{"formula": "hcp ruthenium metal", "sg": "P63/mmc, no. 194", "case": "under uniaxial strain of +1.5% in the [11-20] direction, other dimensions fixed", "xc": "r2SCAN", "density of states within about 0.2 eV of the Fermi level [states/eV per atom]": 0.800, "mean Fermi velocity [10⁵ m/s]": 6.563, "energy relative to the unstrained cell [meV/atom]": 5.329, "uniaxial stress, positive in tension [GPa]": 8.599}
{"formula": "Cu2 Se2 Te1 Ti1", "sg": "Imm2, no. 44", "case": "(001) biaxial strain, ε = +3%", "xc": "r2SCAN", "hole mass (harmonic mean over directions) [m_e]": 0.545, "energy relative to the unstrained cell [meV/atom]": 7.494, "mean in-plane stress, positive in tension [GPa]": 1.771}
{"formula": "Cr1 Hf1 N6 Zr4", "sg": "C2/m, no. 12", "xc": "WC", "remark": "doubtful: it includes the strain energy of another functional's geometry", "energy of formation [eV/atom]": -1.65}
{"formula": "Fe2 S4 V1", "sg": "Cm, no. 8", "xc": "r2SCAN", "calculated band gap [eV]": 0.00}
{"formula": "Na2TlPS4", "sg": "I-42m", "xc": "MS2", "remark": "doubtful", "hole mass (harmonic mean over directions) [m_e]": 0.757}
{"formula": "Pt1 Ru3", "sg": "Imm2, no. 44", "case": "+4.5% [100]/[010] shear strain", "xc": "WC", "density of states within about 0.2 eV of the Fermi level [states/eV per atom]": 1.078, "mean Fermi velocity [10⁵ m/s]": 3.802}
{"formula": "TaNbReS6", "sg": "Cm", "xc": "LDA", "density of states within about 0.2 eV of the Fermi level [states/eV per atom]": 0.318}
{"formula": "Cu4 In2 Ni5 Sb1", "sg": "P3m1, no. 156", "xc": "LDA", "calculated band gap [eV]": 0.00}
{"formula": "W3Mo4", "sg": "I4/mmm", "xc": "MACE-MPA-0 (machine-learned potential)", "bulk modulus [GPa]": 334}
{"formula": "Cd1 Hg3 S4", "sg": "P-43m, no. 215", "case": "(110) biaxial strain, ε = +1.5%", "xc": "r2SCANh", "calculated band gap [eV]": 0.63}
{"formula": "LaRhAuGa2", "sg": "P4/nmm", "xc": "r2SCAN", "density [g/cm³]": 9.629, "mean distance to the nearest neighbour [Å]": 2.677}
{"formula": "Nb2 Re1 S8 Zr1", "sg": "P3m1, no. 156", "xc": "r2SCAN+D3(BJ)", "volume [Å³/atom]": 19.7}